| Crystal | Space group | Theory | Result |
|---|---|---|---|
| Rb4IrO5 | I4, no. 79 | r2SCAN shifted to the HSE06 gap | refractive index at 589 nm (across c) 2.17; refractive index at 589 nm (along c) 1.85 |
| Cs3BAs2 | C2/c, no. 15 | r2SCAN+rVV10 shifted to the HSE06 gap | refractive index at long wavelengths 2.24; electronic permittivity 5.00; refractive index at 589 nm 2.56; birefringence at long wavelengths 0.566; birefringence at 589 nm 1.018; onset of direct absorption at 1 per μm 2.40 eV |
| AgInBr4 | P-42c, no. 112 | r2SCAN+rVV10 | electron mass (in the ab plane) 0.41 m_e; electron mass (along c) 0.44 m_e |
| Au5Si | Cm, no. 8 | r2SCAN | volume 17.6 Å³/atom |
| Rb2PaNp2Se6 | C2/m | r2SCAN+rVV10 | electrons per atom (filled shells, Rb 4p) 6.0; band centre from the valence band top (filled shells, Rb 4p) -11.92 eV; electrons per atom (filled shells, Pa 6d) 2.4; electrons per atom (filled shells, Pa 5f) 1.8; band centre from the valence band top (filled shells, Pa 5f) -1.00 eV; electrons per atom (filled shells, Np 6d) 1.9 |
| Np4PuS5 | I4/m, no. 87 | r2SCAN | formation energy -2.09 eV/atom |
| C16H10N2OS | P-1, no. 2 | r2SCAN+SOC | valence spin splitting 0.00 meV; valence spin splitting coefficient α 0.00 eV Å; conduction spin splitting 0.00 meV; conduction spin splitting coefficient α 0.00 eV Å |
| NiAgSn6 | R-3, no. 148 | r2SCAN | electrons per atom (filled shells, Ni 3d) 8.9; band centre from the Fermi level (filled shells, Ni 3d) -2.23 eV; electrons per atom (filled shells, Ag 4d) 9.8; band centre from the Fermi level (filled shells, Ag 4d) -5.13 eV; electrons per atom (filled shells, Sn 5s) 1.6; band centre from the Fermi level (filled shells, Sn 5s) -6.88 eV |
| Zr5Si2Te | I4/mcm, no. 140 | r2SCAN | formation energy -0.91 eV/atom |
| PdAg5Au6 | C2/m | r2SCAN | states at Fermi level with spin-orbit coupling 0.26 per eV per atom |
| C12H12Br2CdN2 | C2/c, no. 15 | r2SCAN+rVV10 | formation energy -0.15 eV/atom |
| Ba4CaB3N6 | Im-3m | r2SCAN | wavelength (dip in reflectance) 590 nm; reflectance (dip in reflectance) 8 % |
| W2Ir9Pt | P4/mmm, no. 123 | r2SCAN | unscreened plasma energy of free electrons 5.44 eV; least unscreened plasma energy over polarisations 3.89 eV; plasmonic quality −ε1/ε2 at 633 nm 0.11; sunlight absorbed by an opaque piece 30 %; daylight through a 10 nm film 8 %; width of hyperbolic range 0.00 eV |
| HgCo(SeCN)4 | I-4, no. 82 | r2SCAN shifted to the HSE06 gap | refractive index at long wavelengths 2.03; electronic permittivity 4.12; refractive index at 589 nm 2.13; birefringence at long wavelengths 0.129; birefringence at 589 nm 0.168; Abbe number 12 |
| La3CuO2S3 | Pnma | r2SCAN | mean Bader basin volume (La) 19.5 Å³; mean Bader basin volume (Cu) 13.0 Å³; mean Bader basin volume (O) 13.2 Å³; mean Bader basin volume (S) 25.4 Å³ |
| Sc2CoAs | Amm2 | r2SCAN | net magnetic moment 0.00 μB/atom |
| Sc3Cu3Zn8 | Immm | r2SCAN | reflectance (450 nm) 48 %; reflectance (550 nm) 57 %; reflectance (633 nm) 66 %; reflectance (650 nm) 67 % |
| Sc3PdN | Pm-3m, no. 221 | r2SCAN | plasma frequency 3.32 eV; rms Fermi velocity 2.97 ×10⁵ m/s; resistivity times mean free path 15.0 ×10⁻¹⁶ Ω m²; spin polarisation of current -18 % |
| V2W3Mo3 | Immm, no. 71 | r2SCAN | shear modulus 116 GPa; Young's modulus 305 GPa; Poisson ratio 0.31; density 12.9 g/cm³; hydrostatic bulk modulus 271 GPa; universal anisotropy index 0.24 |
| Ti3RhPtIn3 | P-6, no. 174 | r2SCAN | electrons per atom (filled shells, In 5s) 1.1; band centre from the Fermi level (filled shells, In 5s) -6.24 eV; electrons per atom (filled shells, In 5p) 2.4; band centre from the Fermi level (filled shells, In 5p) -3.32 eV |
| sodalite-type Li4Ga3Si3O12Cl | - | r2SCAN | formation energy -2.55 eV/atom |
| Ta12Cr | R-3m, no. 166 | r2SCAN | field gradient Vzz (Cr) -1.46 ×10²¹ V/m²; field gradient's asymmetry (Cr) 0.00; quadrupole coupling size (Cr) 5.31 MHz; highest NQR line (Cr) 2.65 MHz |
| Sr2MgNiIn6 | P-3m1, no. 164 | r2SCAN | mean Bader charge (Sr) 1.34 e; mean Bader charge (Mg) 1.45 e; mean Bader charge (Ni) -0.64 e; mean Bader charge (In) -0.58 e |
| Nb2RuPt6 | C2/m | r2SCAN | nearest neighbours (Nb–Pt) 2.66 Å; nearest neighbours (Pt–Pt) 2.68 Å; nearest neighbours (Nb–Ru) 2.71 Å |